Simulation summary

Within r²SCAN, Sc2MgBi in P4/mmm is found to have a resistivity times mean free path along worst axis of 219 ×10⁻¹⁶ Ω m².
Within r²SCAN, InLa6Ge2S14 in #143 is found to have a resistivity times mean free path along worst axis of 511 ×10⁻¹⁶ Ω m².
CoMnLaP2 in #119 was studied in r²SCAN, where its resistivity times mean free path along worst axis equals 41.8 ×10⁻¹⁶ Ω m².
NbCrIr6 in P-6m2 was studied in r²SCAN, where its resistivity times mean free path along worst axis equals 14.3 ×10⁻¹⁶ Ω m².
Pt7ScCa2Si3 in #119 was studied in r²SCAN, where its resistivity times mean free path along worst axis equals 112 ×10⁻¹⁶ Ω m².
Within r²SCAN, Ni4Sr3P4 in #71 is found to have a resistivity times mean free path along worst axis of 27.2 ×10⁻¹⁶ Ω m².
Within r²SCAN+U, RuCuO4 in #14 is found to have a resistivity times mean free path along worst axis of 164 ×10⁻¹⁶ Ω m² and a spin polarisation of current of -35 %.
Within r²SCAN, CuPd6Mn2 in #69 is found to have a resistivity times mean free path along worst axis of 11.7 ×10⁻¹⁶ Ω m².
Within r²SCAN, LaIr2GaSi in P4/nmm is found to have a resistivity times mean free path along worst axis of 18.8 ×10⁻¹⁶ Ω m².
Ag2Y5Si2 in #64 was studied in r²SCAN, where its resistivity times mean free path along worst axis equals 58.5 ×10⁻¹⁶ Ω m².
IrNi2Te6 in #162 was studied in r²SCAN+rVV10, where its resistivity times mean free path along worst axis equals 27.7 ×10⁻¹⁶ Ω m².
HfTi2Si2 in P4/mbm was studied in r²SCAN, where its resistivity times mean free path along worst axis equals 18.4 ×10⁻¹⁶ Ω m².